Simulation summary

CTaZr3 (Pm-3m) by HSE06 => density of states within about 0.4 eV of the Fermi level 0.794 states/eV per atom